DFT results

a free-standing (100) film of 8 cation layers cut from tetragonal (P42/nmc) HfO2, indexed on a 3.6 × 3.6 × 5.2 Å cell, 1×2 cell, bare
functional: one-shot HSE06 on r²SCAN+rVV10 orbitals and geometries
remark: this method missed its lab check; it may have no barrier to the lower form; only metastable; the k-mesh can miss a band edge
ionisation energy (from the bulk band edge, face with the higher vacuum level): 7.97 eV
ionisation energy (from the bulk band edge, face with the lower vacuum level): 7.50 eV

freestanding (100)-oriented antipolar Pbca ZrO2 thin film with a thickness of 6 cation layers, indexed with a = 10.1 Å, b = 5.3 Å, c = 5.1 Å, clean slab biaxially strained by +1.5%
functional: one-shot HSE06 on r²SCAN+rVV10 orbitals and geometries
remark: not checked against measurements; the k-mesh can miss a band edge
ionisation energy (mean of both faces): 8.14 eV
electron affinity (mean of both faces): 3.00 eV
calculated band gap (counting any surface states): 5.14 eV

vacuum-separated Hf0.5Zr0.5O2 (-101) slab containing 4 cation layers and constructed from the monoclinic structure (space group P21/c), interleaved Hf and Zr atomic planes, adsorbate-free
functional: HSE06 on r²SCAN+rVV10 geometries
remark: not checked against measurements; the film left that phase as it relaxed, and what it became depends on the search; the k-mesh can miss a band edge
ionisation energy (mean of both faces): 7.33 eV
electron affinity (mean of both faces): 1.81 eV
calculated band gap (counting any surface states): 5.53 eV